(110)-stacked superlattice of MgO and BeO, both in the sodium chloride structure, alternating 1 and 1 cation layers, zero stress, space group P21, pseudocubic axes with a ≤ b
functional: DFT-LDA
remark: not checked against measurements; the rock-salt cell is probably only metastable
mean polar displacement of Mg along a: 0.000 Å
mean polar displacement of Mg along b: 0.153 Å
mean polar displacement of Mg along c: 0.000 Å
ionic polarization from formal charges: 57.3 μC/cm²

TaI5(ads) on clean Cu(111), coverage 1.14 × 10¹⁴ cm⁻², molecular state
functional: vdW-DF2
shortest bond from adsorbate Ta to surface Cu: 2.85 Å

gas-phase reaction GaH2(PH3)⁻ → GaH(PH3)⁻ + H
functional: ωB97M-V//ωB97X-D3(BJ)
remark: not checked against measurements
dissociation energy at 0 K: 2.75 eV

HfO2 in Pca2_1, No. 29, S interstitial migration, path: the lowest for long-range travel along one line, charge +2
functional: HSE06 hybrid DFT
remark: a rival form or path lies close; not checked against measurements
migration volume (positive if pressure raises the barrier): 4.4 Å³
slope of the migration barrier with tensile biaxial strain in the (001) plane: -161 meV/%
slope of the migration barrier with tensile strain under uniaxial stress along [100]: -133 meV/%

zinc blende GaN doped with Si on 6.25% of cation sites, charge-compensated by cation vacancies on 2.08% of cation sites, stress-free, Ga44Si3N48 SQS supercell, one configuration
functional: GGA-PBEsol
remark: not checked against measurements
energy relative to the wurtzite phase: 17.6 meV per formula unit

gaseous CuCl(PF3), name: chloro(trifluorophosphine)copper
functional: B2GP-PLYP-D3(BJ)//ωB97X-D3(BJ)
remark: not checked against measurements
vertical ionization energy: 10.18 eV
vertical electron affinity: 0.15 eV
adiabatic electron affinity: 0.89 eV
anion vertical detachment energy: 3.72 eV

gaseous Zr(SiH3)(OMe)2, name: dimethoxo(silyl)zirconium
functional: ωB97M-V//ωB97X-D3(BJ)
remark: not checked against measurements; a ground state's spin is unsure
adiabatic electron affinity: 0.64 eV

process e⁻ + Ru(CO)4(N2) → Ru(CO)3(N2)⁻ + CO (DEA, gas phase)
functional: PBE0-D3(BJ)//ωB97X-D3(BJ)
remark: not checked against measurements
thermochemical threshold energy at 0 K: -0.38 eV

hydroxylated α-Al2O3(0001), with 15.3 bridging OH per nm², reaction O-H* + W(NtBu)2(NMe2)2 → O-W(NtBu)2(NMe2)* + HNMe2 (first ligand exchange), 1.37 nm² cell
functional: transition-state theory on ωB97M-V//r2SCAN+rVV10
remark: r2SCAN+rVV10 missed its lab check on barriers; a lower path may exist
log10 of the rate constant of crossing the barrier in s⁻¹ (from the adsorbed state, 100 °C): 0.4
log10 of the rate constant of crossing the barrier in s⁻¹ (from the adsorbed state, 200 °C): 2.7
log10 of the rate constant of crossing the barrier in s⁻¹ (from the adsorbed state, 300 °C): 4.2
log10 of the rate constant of crossing the barrier in s⁻¹ (from the adsorbed state, 400 °C): 5.2

α-quartz SiO2 in P3221, vacancy of O, net spin 1 μB at charge +1 and 0 μB at charge 0, in a metastable form at charge 0
functional: HSE06 hybrid DFT
remark: one charge is never the lowest (negative U); such values missed their lab check
relaxation energy (charge +1, from the geometry of charge 0): 1.56 eV
Huang Rhys factor (charge +1, from the geometry of charge 0): 32
effective phonon energy (charge +1, along the +1/0 configuration coordinate): 43 meV
relaxation energy (charge 0, from the geometry of charge +1): 1.53 eV
Huang Rhys factor (charge 0, from the geometry of charge +1): 30
effective phonon energy (charge 0, along the +1/0 configuration coordinate): 44 meV

gas-phase reaction Ir(Me-amd)(cod) → Ir(Me-amd) + cod, Me-amd: N,N'-dimethylacetamidinato, cod: 1,5-cyclooctadiene
functional: PBE0-D3(BJ)
remark: not checked against measurements
bond dissociation enthalpy at 298 K: 485.2 kJ/mol
reaction entropy at 298 K and 1 bar: 215 J/(mol K)

elementary step PF2* + * → PF* + F* on CoSi2(111) with Si termination
functional: rev-vdW-DF2
P-F distance in the transition state (breaking bond): 1.76 Å
magnitude of the transition state's imaginary frequency (rigid slab): 111 cm-1
net Bader charge on the adsorbate in the transition state: -0.39 e
zero-point correction to the forward barrier: -0.05 eV

C in Fd-3m, No. 227, lattice vacancy, charge -2, spin 1, about C3v symmetry, nucleus: C with 3 C at 1.49 to 1.50 Å, with the most spin, mean of 3 alike
functional: HSE06 hybrid DFT
isotropic ¹³C hyperfine coupling a: 139 MHz
axial ¹³C hyperfine coupling b (A∥ = a + 2b): 27.9 MHz
net spin on the atom (in its Voronoi cell): 0.524 electrons
net s spin on the atom (in its PAW sphere): 0.047 electrons
net p spin on the atom (in its PAW sphere): 0.308 electrons

amorphous In-Ga-Zn oxide (In:Ga:Zn = 3:1:2), Zn atom (bonded to 4 O; 3.87 Å from the defect) at an O vacancy holding two H (charge +2; as one H on metal and a hydroxyl; the missing O was bonded to 2 In, 1 Ga and 1 Zn; nearest metals In at 2.0 Å, In at 2.2 Å, Ga at 2.2 Å, Zn at 2.9 Å and Ga at 3.4 Å)
functional: LAK on r2SCAN geometries
remark: such values missed their lab check; a learned potential made the glass; the sign means little, as η is near 1
quadrupole coupling C_Q of ⁶⁷Zn: -25.8 MHz

the reaction CHCCHCHC* → CCHCHC* + CH* on Al-terminated γ-TiAl(110)
functional: RPBE//rev-vdW-DF2
activation barrier from the adsorbed reactant: 0.50 eV

Ge in Fd-3m, Te on Ge's site at the coherent twin boundary on (111), charge 0
functional: HSE06 on r2SCAN geometries (VASP)
remark: not checked against measurements; the reference site may not be converged; the charge may not stay on the guest; a lower structure may be missing
segregation energy (on the site nearest the fault plane, negative if bound): -0.114 eV
segregation energy (on the lowest site near the fault, negative if bound): -0.402 eV

underdense amorphous InGaZnO4 of density 5.24 g/cm³, O atom (bonded to 1 In, 1 Ga and 1 Zn; 2.98 Å from the defect) at an O vacancy holding one H (charge -1; as H on metal; the missing O was bonded to 1 In, 1 Ga and 1 Zn; nearest metals In at 1.5 Å, Ga at 1.7 Å, Zn at 1.9 Å, Zn at 3.4 Å and Zn at 3.4 Å)
functional: r2SCAN meta-GGA
remark: not checked against measurements; a learned potential made the glass; metals trap two of the electrons, and in HSE06 such forms are almost never as stable as charge +1; without the cell's charged background, about 0.2 eV higher per unit of positive charge; with the core hole its sign may differ
initial-state O 1s binding-energy shift (relative to its element's mean in the defect-free film): 0.14 eV
initial-state O 1s binding-energy shift (relative to the same atom without the defect): 0.22 eV

gas-phase reaction Al(CH3CH(CH3)O)(CH3)2 + Si(OCH3)(OSiH3)3 → Al(CH3CH(CH3)O)(CH3O)(CH3) + Si(CH3)(OSiH3)3, second reactant: a molecular model of a methoxy group; surface modeled: silica
functional: transition-state theory with Eckart tunneling on r2SCAN-D4//ωB97X-D3(BJ)
remark: not checked against measurements
log10 of the rate constant in cm³ molecule⁻¹ s⁻¹ (100 °C, high-pressure limit): -22.3
log10 of the rate constant in cm³ molecule⁻¹ s⁻¹ (200 °C, high-pressure limit): -21.6
log10 of the rate constant in cm³ molecule⁻¹ s⁻¹ (300 °C, high-pressure limit): -21.1
log10 of the rate constant in cm³ molecule⁻¹ s⁻¹ (400 °C, high-pressure limit): -20.7

pristine W(110), Mo(C6H6)2 adsorbed on a full inhibitor layer of acetic acid (bound by AcOH → C2H3O2* + ½ H2; 7.4 per nm²), 1.48 nm² periodic slab, gas held at 10 Pa
functional: transition-state theory on rev-vdW-DF2//r2SCAN+rVV10
remark: not checked against measurements; a structure isn't fully relaxed; with estimated vibrations
log10 of the equilibrium fractional coverage by the intact molecule, ignoring reactions (250 °C): -9.9

near-interface Sn_Ga plus F in an a-Al2O3/a-InGaZnO4 stack, d_int = 0.6 Å (in a-InGaZnO4, from interface #1)
functional: HSE06 hybrid DFT
remark: one site in one model; a metastable level; the glass itself may hold the carrier; includes a wider rearrangement of the stack; this method missed its lab check
transition level above valence band of amorphous InGaZnO4 (+1/0): 0.74 eV

gas-phase dissociative electron attachment e⁻ + TaCl4(NEt2) → TaCl4⁻ + NEt2
functional: r2SCAN-D4//ωB97X-D3(BJ)
remark: not checked against measurements; a ground state's spin is unsure
thermochemical threshold energy at 0 K: 1.48 eV

the gas-phase dissociative electron attachment e⁻ + Ni(MeCp)F → Ni(MeCp)⁻ + F
functional: PBE0-D3(BJ)//ωB97X-D3(BJ)
remark: not checked against measurements; a ground state's spin is unsure
thermochemical threshold energy at 0 K: 4.48 eV

Kr + Sb system (two neutral atoms in free space), spin-polarized (unrestricted), lowest state found
functional: scalar-relativistic r2SCAN
net number of unpaired spins (1.3 Å apart): 1
net number of unpaired spins (1.4 Å apart): 1
net number of unpaired spins (1.5 Å apart): 1
net number of unpaired spins (1.6 Å apart): 1
net number of unpaired spins (1.8 Å apart): 1
net number of unpaired spins (2 Å apart): 1

the reaction Mo(N(CH3)2)4(g) + 2 CH3CH(CH3)OH(g) → Mo(s) + 2 CH3C(CH3)O(g) + 4 HN(CH3)2(g)
functional: ωB97M(2) with measured sublimation enthalpies
remark: the same calculation in ωB97M-V missed its lab check
reaction enthalpy at 298 K: -0.75 eV

Ga-doped 3C-SiC (F-43m, 4.5×10²⁰ cm⁻³, 0.926% of Si sites substituted), periodically repeated neutral dopants, lattice constants fixed at the undoped r2SCAN values, no SOC
functional: LAK on r2SCAN geometries
remark: not checked against measurements
Fermi level below the valence band edge (undoped host with as many holes in rigid bands): 0.068 eV
density of states at the Fermi level (undoped host with as many holes in rigid bands): 9.3e+21 per eV per cm³

aqueous Sn(OH)3-OSi(OH)3, before any attack on the bond shown by the dash
functional: B3LYP-D4/C-PCM
Sn-O distance (bond to the leaving group): 1.978 Å

amorphous oxide with a metal composition of In:Ga:Zn = 5:1:3, In atom (bonded to 5 O; 3.70 Å from the defect) at an O vacancy (charge +2; the missing O was bonded to 3 In; nearest metals In at 2.1 Å, In at 2.4 Å, In at 2.5 Å, Ga at 3.1 Å and Zn at 3.5 Å)
functional: LAK on r2SCAN geometries
remark: such values missed their lab check, which had only other elements; a learned potential made the glass
quadrupole coupling C_Q of ¹¹⁵In: 84 MHz

Rh in Fm-3m, No. 225, Pd_Rh at the ISF on the (111) plane
functional: r2SCAN meta-GGA
remark: not checked against measurements
segregation energy (on the site nearest the fault plane, negative if bound): -0.037 eV

Te-doped t-HfO2 (P42/nmc, 3.12% Te on cation sites), stress-free, Hf31TeO64 SQS supercell, one configuration
functional: DFT-LDA
remark: the same calculation in r2SCAN+rVV10 missed its lab check; the cell is held, and may deform if free; linear only in small fields; functionals disagree widely
mean static permittivity (at fixed strain): 59.6
lowest principal static permittivity (at fixed strain): 20.8
middle principal static permittivity (at fixed strain): 74.9
highest principal static permittivity (at fixed strain): 83.2

GaAs (F-43m) with Cd on 1.56% of the Ga sites (3.4×10²⁰ cm⁻³), periodic array of neutral dopants, at the undoped r2SCAN lattice, no spin-orbit coupling
functional: r2SCAN meta-GGA
remark: not checked against measurements
dopant scattering potential for holes (rms matrix element times cell volume, between states 0.48 Å⁻¹ apart and 0.20 eV from the band edge): 61 eV Å³

GaAs in F-43m, No. 216, intrinsic SF on (111), ε⊥ = +3% (tension positive), energies as enthalpies at the resulting constant normal stress
functional: LDA on r2SCAN geometries
step in an electron's potential energy across the fault (going towards the cation face): -0.008 eV

adsorbed layer of NH2 on Al-terminated Al3Ti(110), supercell area of 1.4 nm²
functional: r2SCAN+rVV10//rev-vdW-DF2
remark: not checked against measurements; the surface itself rearranges
mean formation energy per adsorbate (8.6 per nm², against NH3(g) and H2(g)): -0.83 eV
mean formation energy per adsorbate (10.0 per nm², against NH3(g) and H2(g)): -0.79 eV
mean formation energy per adsorbate (11.4 per nm², against NH3(g) and H2(g)): -0.76 eV